Simulation summary

Within BEEF-vdW on rescaled rev-vdW-DF2 geometries, Sb in place of one Ni atom 0.2 Å below the Al/Ni-terminated NiAl(110) surface (Sb relaxes off the site) (remark: the same calculation in rev-vdW-DF2 missed its lab check on pure metals) is found to have an incorporation energy of Sb in place of Ni (Sb supplied by gaseous SbH<sub>3</sub> minus 3/2 H<sub>2</sub>, removed atom added to the ferromagnetic Ni crystal) of -1.19 eV and an energy change on moving the impurity to this site from an equivalent site 4.2 Å below the surface of -3.94 eV.
Within LDA on r²SCAN+rVV10 geometries, an Y_Zr–V_O pair at the 180° domain wall lying in the (100) plane of the polar o-phase (Pca2₁) of ZrO<sub>2</sub> (with the tetragonal pattern reversed and the polar layers in register, charge +1, defect at (0, 0, 0) and (0.25, -0.25, 0.25) of the non-polar parent's cell, 3-fold O site, one defect per 51 Å² of wall) (remark: not checked against measurements; the defect changes its form as the wall passes; a layer can be half reversed, so the wall's places are only nominal; the wall slides freely from some places; the wall is held partway through a step, so it depends on the defects' spacing; uncorrected for its images' field, which can attract the wall) is found to have an E<sub>bind</sub> (defect–wall, positive when attractive) of 1.160 eV.
Within rev-vdW-DF2, one ruthenium atom adsorbed on the bare (0001) face of β-phase Si<sub>3</sub>N<sub>4</sub> (unreacted with the surface) (remark: the same calculation in r2SCAN+rVV10 missed its lab check; the surface is metastable, as it has a lower form) is found to have an adsorption energy relative to the isolated gas-phase atom (positive = exothermic) of 5.57 eV.
Within r²SCAN, Cd on Si's site in zinc-blende SiGe in F-43m (an ordered alloy, net spin 1 μB at charge -1 and 0 μB at charge -2) (remark: less sure for a partly filled level; such energies were too low in their lab check) is found to have a vertical photoluminescence energy for electron capture at charge -1 of 0.30 eV, a Franck-Condon photoionization energy for electron release from charge -2 of 0.39 eV, a vertical photoluminescence energy for hole capture at charge -2 of 0.38 eV and a vertical photoionization energy for hole emission from charge state -1 of 0.47 eV.
The reaction AlMe2(OiPr) → AlMe(OiPr)* + Me* (AlMe2(OiPr) = isopropoxodimethylaluminium) on amorphous HfO<sub>2</sub> surface bearing 6.7 OH groups per nm² (at a gas pressure of 10 Pa, in a 1.19 nm² simulation cell) was studied in transition-state theory on rev-vdW-DF2//r²SCAN+rVV10 (remark: this method missed its lab check on sticking probabilities; includes a rearrangement of the surface; one patch of a glass that a learned potential made; with estimated vibrations), where its lg(k/s⁻¹) for the reaction starting from the adsorbed state, 250 °C equals 5.2.
the gas-phase reaction Ru(guan)3 → Ru(guan)2 + guan (guan: N,N'-diisopropyl-2-dimethylamidoguanidinato) was studied in ωB97M(2)//PBE0-D3(BJ) (remark: not checked against measurements), where its bond strength as the dissociation enthalpy at T = 298 K equals 285.2 kJ/mol.
O-vacancy defect in a-In-Ga-Zn-O of metal composition In:Ga:Zn = 1:4:1 (atomic) (mean over O sites coordinated by 2 Ga and 1 Zn) was studied in r²SCAN (remark: a learned potential made the glass; not checked against measurements), where its ΔE relative to the O-site average, q = +2 equals 0.10 eV.
Within LAK on r²SCAN geometries, an O atom (bonded to 1 In and 2 Ga at 1.86 to 2.19 Å) in amorphous InGaZnO4 of low density (5.53 g/cm³) (defect-free, quenched sample 3) (remark: such values missed their lab check; a learned potential made the glass) is found to have a ¹⁷O quadrupolar coupling constant C_Q of 4.95 MHz.
Substitutional Si on the Ru site at the (111) intrinsic stacking fault in cubic Ru in Fm-3m was studied in RPBE on rescaled r²SCAN geometries (VASP) (remark: not checked against measurements; the reference site may not be converged), where its E<sub>seg</sub> at the site nearest the fault plane, negative for binding equals 0.253 eV and its E<sub>seg</sub> at the most stable site near the fault, negative for binding equals -0.044 eV.
Within PBEsol + non-self-consistent spin-orbit coupling on rescaled r²SCAN geometries, a free-standing 1.95 nm thick (001) film of MoSi2 in I4/mmm (15 atomic layers, both faces Si-terminated and cut 1.29 Å above the next Mo layer) is found to have a DOS at E<sub>F</sub> of 0.153 states/(eV atom).
Within LAK on r²SCAN geometries, 1.85 at.% Al-substituted Si (Fd-3m, impurity density 9.2×10²⁰ cm⁻³) (periodic dopants in charge state q = 0, undoped lattice parameters from r2SCAN, w/o SOC) (remark: not checked against measurements) is found to have a doping-induced shift of the lowest VBM-derived level of -0.566 eV, a VBM spectral weight (lowest split component) of 12 %, a dopant-induced energy shift of the second-lowest-lying state split from the valence-band edge of 0.178 eV and a spectral weight of the second-lowest sublevel of the split valence band edge of 87 %.
the removal of one oxygen atom from an isolated SeOF<sub>2</sub> molecule to leave SeF<sub>2</sub> was studied in PBE0-D3(BJ)//ωB97X-D3(BJ) (remark: not checked against measurements), where its energy required to break the bond at T = 0 K equals 4.47 eV.
SrTiO<sub>3</sub> in its perovskite form (epitaxial (111) film at +3% misfit strain, monoclinic Cc) was studied in PBEsol (remark: not checked against measurements), where its frequency of the lowest optical mode at Γ in the 20-atom cell without LO-TO splitting equals 47 cm⁻¹ and its frequency of the highest zone-center optical mode (20 atoms per cell, no LO/TO splitting) equals 790 cm⁻¹.
Within B2GP-PLYP-D3(BJ)//ωB97X-D3(BJ), gaseous Co(OMe) (name: methoxocobalt) (remark: not checked against measurements; a ground state's spin is unsure; not a one-electron transition, so may not be a spectrum's first strong band) is found to have a vertical ionization potential of 7.62 eV.
Within HSE06 on r²SCAN geometries, a Zn atom (bonded to 4 O at 1.97 to 2.06 Å) in gallium zinc oxide (amorphous, 1 Ga per 2 Zn) (defect-free, melt-quenched sample 2) (remark: such values missed their lab check; a learned potential made the glass) is found to have a C_Q (e²qQ/h) of ⁶⁷Zn of 17.1 MHz.
The reaction HfCl* + F* + SiCl4(g) → HfCl2* + SiFCl3(g) at a top Hf atom (originally bonded to 6 F) on HfOF<sub>2</sub> in the amorphous phase (surface unit cell of 1.39 nm²) was studied in RPBE//r²SCAN+rVV10 (remark: not checked against measurements; one site of one small amorphous model), where its reaction energy of the ligand uptake step equals 0.23 eV.
the reaction WCl4* → WCl3* + Cl* on Si-terminated tetragonal WSi2(112) was studied in harmonic transition-state theory on rev-vdW-DF2 (remark: this method missed its lab check on barriers; no saddle, as the path falls straight to the products; a reactant or product has no intact minimum), where its log10 of the reverse rate coefficient in s⁻¹ per surface site at 300 °C, for unit coverages of the reacting species equals -4.6.
the gas-phase reaction InMe2(dmp) + NH3 → InMe(NH2)(dmp) + CH4 (dmp: 3-dimethylaminopropyl) was studied in ωB97M(2)//PBE0-D3(BJ) (remark: not checked against measurements), where its heat of reaction at 298 K (ΔH, negative if exothermic) equals -41.6 kJ/mol.
Sb on Al's site in α-Al2O3 in R-3c (charge +1, spin 1/2, about C3 symmetry, nucleus: Al with 6 O at 1.83 to 2.03 Å, 2.86 Å from the atom with the most spin) was studied in r²SCAN on HSE06 geometries (remark: this charge is never the stable one; the isotropic part lacks core polarization), where its ²⁷Al isotropic hyperfine coupling constant equals -2.48 MHz and its b(²⁷Al) = (A<sub>∥</sub> − A<sub>iso</sub>)/2 equals 0.33 MHz.
A P-for-O substitution (P<sub>O</sub>) in cubic MgO (magnesium oxide) in Fm-3m (charge +2, spin 1/2, about C2 symmetry, nucleus: O with 6 Mg at 2.07 to 2.14 Å, 3.24 Å from the atom with the most spin, mean of 2 alike) was studied in PBEsol on HSE06 geometries (remark: this charge is never the stable one), where its isotropic ¹⁷O hyperfine constant A<sub>iso</sub> equals -3.32 MHz, its A<sub>dip</sub>(¹⁷O) (A∥ = A<sub>iso</sub> + 2A_dip) equals -2.84 MHz, its quadrupolar coupling constant χ of oxygen-17 equals 0.52 MHz and its N↑ − N↓ in the atom's Voronoi cell equals 0.017 electrons.
InGaZnO4 (R3m) with Nb on 25% of the Zn sites (3.1×10²¹ cm⁻³) (crystal with Ga and Zn in separate layers, periodic array of neutral dopants, at the undoped r2SCAN lattice, no spin-orbit coupling) was studied in r²SCAN (remark: not checked against measurements; the valence band edge is ill-defined), where its shift on doping of the fourth-lowest level into which the valence band edge splits (majority spin) equals -0.496 eV, its spectral weight of the fourth-lowest level into which the valence band edge splits (majority spin) equals 31 %, its shift on doping of the fifth-lowest level into which the valence band edge splits (majority spin) equals 5.006 eV and its spectral weight of the fifth-lowest level into which the valence band edge splits (majority spin) equals 14 %.
An O atom (neighbours Ga at 1.96 Å (which has 5 O), Ga at 1.97 Å (5 O), In at 2.21 Å (4 O), In at 2.28 Å (6 O); 3.82 Å from the defect) at an O vacancy holding one H (charge 0; as H on metal; the missing O was bonded to 1 In, 1 Ga and 1 Zn; nearest metals Ga at 1.9 Å, In at 2.0 Å, Zn at 2.3 Å, In at 2.8 Å and Ga at 3.0 Å) in amorphous In-Ga-Zn oxide (In:Ga:Zn = 3:2:1) was studied in LAK on r²SCAN geometries (remark: a learned potential made the glass; it may ionize in a larger cell; this form is never the stable one in HSE06), where its s contribution to the local spin moment in the PAW sphere equals 0.007 electrons and its p-projected spin density integrated over the atomic PAW sphere equals 0.054 electrons.
Within RPBE ΔSCF on r²SCAN+rVV10 geometries, an O atom (bonded to C, and to 2 Mo of the surface; one of 2 alike) of intact adsorbed CoCp(CO)2 on clean Mo(110) (surface coverage 0.89 nm⁻²) (remark: not checked against measurements) is found to have a core-level O 1s binding-energy shift (relative to O bonded to C in gaseous CoCp(CO)2, after adding the adsorbate-free surface's work function) of -3.14 eV.
the gas-phase dissociative ionization e⁻ + InF3(thf) → InF3⁺ + THF + 2 e⁻ (thf: tetrahydrofuran) was studied in r²SCAN-D4//ωB97X-D3(BJ) (remark: not checked against measurements), where its minimum energy thermochemically required for the reaction at 0 K equals 13.90 eV.
the reaction CF<sub>2</sub>=CH(g) + e⁻ → CF<sub>2</sub>C⁻(g) + H(g) (parent molecule: 2,2-difluorovinyl radical) was studied in B2GP-PLYP-D3(BJ)//ωB97X-D3(BJ) (remark: not checked against measurements), where its minimum energy thermochemically required for the reaction at 0 K equals 2.06 eV.
Within r²SCAN with HSE06 band edges, interstitial Cr in zinc-blende GaP in F-43m (remark: a lower state may be missing; such peaks were too low in GaN) is found to have a peak photon energy emitted if hole capture by the 0 charge state is radiative of 1.71 eV.
Within rev-vdW-DF2//r²SCAN+rVV10, ZrCl<sub>4</sub> on an initially clean TiO<sub>2</sub>(101) surface, anatase polymorph (not dissociated, surface concentration 0.86E14 cm-2) (remark: not checked against measurements) is found to have an adsorption energy, defined as E(adsorbate/surface) − E(surface) − E(free adsorbate) of -2.14 eV.
wurtzite-type AlN with lutetium substituted on 16.7% of the cation sites ((0001) thin film, -2% epitaxial strain, one Al<sub>40</sub>Lu<sub>8</sub>N<sub>48</sub> SQS supercell, lowest unconstrained path found for ferroelectric switching of 48 f.u.) was studied in r²SCAN (remark: not checked against measurements), where its ΔE<sub>sw</sub> (switching barrier) equals 72.2 meV per formula unit.
Within r²SCAN, wurtzite AlN with Ca on 2.08% of the cation sites and O on 2.08% of the anion sites (stress-free, one quasi-random Al47CaN47O cell, single domain) (remark: not checked against measurements) is found to have a C11 of 392 GPa, a C12 of 138 GPa, a C13 of 106 GPa, a C33 of 366 GPa and a C44 of 118 GPa.
the gas-phase ion-pair formation e⁻ + As(NMe2)3 → As(NMe2)2⁺ + NMe2⁻ + e⁻ was studied in PBE0-D3(BJ)//ωB97X-D3(BJ) (remark: not checked against measurements), where its minimum energy thermochemically required for the reaction at 0 K equals 7.76 eV.
Within r²SCAN, the 180° (010) wall between ferroelectric domains of Pca21 orthorhombic ZrO<sub>2</sub> (with the tetragonal pattern reversed and the polar layers in register, which is locally Pbca, strained across the polar axis by 0% along a and +1.5% along b) (remark: not checked against measurements) is found to have a γ<sub>DW</sub> of 4.7 mJ/m², a domain-wall migration barrier for a one-step shift of the whole wall, with O staying in its cation tetrahedron of 470.9 mJ/m² and a polarization change across the domain wall, O staying in its cation tetrahedron of 97.7 μC cm⁻².
The reaction Zr(NMe2)4 → Zr(NMe2)3* + NMe2* (Zr(NMe2)4 = tetrakis(dimethylamido)zirconium) at a full inhibitor layer of acetic acid (bound by AcOH → C2H3O2* + ½ H2; 7.4 per nm²), less one molecule per cell, on clean W(110) (1.48 nm² surface unit cell) was studied in rev-vdW-DF2//r²SCAN+rVV10 (remark: not checked against measurements; a higher saddle may lie on the way; from a constrained structure, not a true saddle; the inhibitors move aside, over an unknown barrier), where its transition-state energy relative to the separated reactants equals 2.79 eV, its E<sub>a</sub> from the adsorbed state equals 3.25 eV and its shift of the transition-state energy by the inhibitor, inhibited less uninhibited surface, each at its best site equals 5.95 eV.